Calculated properties

We ran r2SCAN meta-GGA on CaZr3Rh4 [R-3m] and found that its mean Bader basin volume (Ca) is 12.1 Å³, its mean Bader basin volume (Zr) is 13.8 Å³ and its mean Bader basin volume (Rh) is 23.2 Å³. When La2Ta3O8S2 [Pnnm] is calculated with r2SCAN meta-GGA, the mean Bader basin volume (La) is 18.0 Å³, the mean Bader basin volume (Ta) is 10.4 Å³, the mean Bader basin volume (O) is 13.0 Å³ and the mean Bader basin volume (S) is 26.4 Å³. We ran r2SCAN meta-GGA on MgNbCo2 [Fm-3m] and found that its mean Bader basin volume (Mg) is 5.0 Å³, its mean Bader basin volume (Nb) is 15.7 Å³ and its mean Bader basin volume (Co) is 17.6 Å³. We ran r2SCAN+rVV10 on C10H11NTe [P-1, No. 2] and found that its mean Bader basin volume (C) is 11.9 Å³, its mean Bader basin volume (H) is 6.6 Å³, its mean Bader basin volume (N) is 10.5 Å³ and its mean Bader basin volume (Te) is 36.3 Å³. We ran r2SCAN+rVV10 on CdZnSe2 [P3m1] and found that its mean Bader basin volume (Cd) is 21.3 Å³, its mean Bader basin volume (Zn) is 15.2 Å³ and its mean Bader basin volume (Se) is 32.4 Å³. When ScPd4 [Imma, No. 74] is calculated with r2SCAN meta-GGA, the mean Bader basin volume (Sc) is 10.1 Å³ and the mean Bader basin volume (Pd) is 17.2 Å³. When Y3Pd13B2 [P6/mmm, No. 191] is calculated with r2SCAN meta-GGA, the mean Bader basin volume (Y) is 15.7 Å³, the mean Bader basin volume (Pd) is 18.2 Å³ and the mean Bader basin volume (B) is 7.0 Å³. When TiV2Ir [P42/mmc, No. 131] is calculated with r2SCAN meta-GGA, the mean Bader basin volume (Ti) is 10.0 Å³, the mean Bader basin volume (V) is 11.2 Å³ and the mean Bader basin volume (Ir) is 24.1 Å³. We ran r2SCAN meta-GGA on PbEu(OH)2Br2 [Cm, No. 8] and found that its mean Bader basin volume (Pb) is 23.9 Å³, its mean Bader basin volume (Eu) is 19.7 Å³, its mean Bader basin volume (O) is 15.7 Å³, its mean Bader basin volume (H) is 3.0 Å³ and its mean Bader basin volume (Br) is 36.3 Å³. We ran r2SCAN meta-GGA on CaIr2P2 [P3221, No. 154] and found that its mean Bader basin volume (Ca) is 13.5 Å³, its mean Bader basin volume (Ir) is 21.5 Å³ and its mean Bader basin volume (P) is 16.4 Å³. We ran r2SCAN meta-GGA on Y2AuZn3 [Fmmm, No. 69] and found that its mean Bader basin volume (Y) is 16.0 Å³, its mean Bader basin volume (Au) is 28.7 Å³ and its mean Bader basin volume (Zn) is 20.3 Å³. We ran r2SCAN meta-GGA on Ti3Mn4Ge4 [Immm] and found that its mean Bader basin volume (Ti) is 11.6 Å³, its mean Bader basin volume (Mn) is 13.1 Å³ and its mean Bader basin volume (Ge) is 19.9 Å³.